Computed values

## MnFeIr2 (No. 123)
DFT (PBE) results
E_form: -0.18 eV atom⁻¹

## MgHfTa2O6 (P1)
DFT (PBE) results
magnetic moment per atom: 0.00 Bohr magnetons per atom

## MgFe2Ge2 (No. 139)
r2SCAN meta-GGA results
mean atomic volume: 15.4 Å3/atom

## Sc3As2 (No. 148)
r2SCAN meta-GGA results
E_form: -1.25 eV atom⁻¹

## calcium peroxide (CaO2) (No. 14)
r2SCAN meta-GGA results
computed band gap: 3.67 eV

## Sm2(OH)3F3 (No. 174)
vdW-DF-cx results
crystallographic density D_x: 5.65 g/cc

## TiMnCo2H (No. 71)
r2SCAN meta-GGA results
crystallographic density D_x: 6.92 g/cc
cohesive energy (E_coh): 4.26 eV atom⁻¹
N(E_F): 0.27 per eV per atom

## Ba3Nb4O13 (I4/mmm), no spin
r2SCAN meta-GGA results
crystallographic density D_x: 5.84 g/cc
cohesive energy (E_coh): 6.49 eV atom⁻¹

## LaLuAu2O4 (No. 12)
HSE06 hybrid DFT results
mean atomic volume: 17.5 Å3/atom

## Cs3LiAg2Bi2 (C2/m)
r2SCAN+rVV10 results
E_form: -0.41 eV atom⁻¹

## LiCrF4 (No. 65)
r2SCAN meta-GGA results
remark: the magnetic order is undecided
magnetic moment per atom: 0.50 Bohr magnetons per atom

## HgCdSe2 (I-42d), no spin
r2SCAN+rVV10 results
crystallographic density D_x: 6.62 g/cc
cohesive energy (E_coh): 2.30 eV atom⁻¹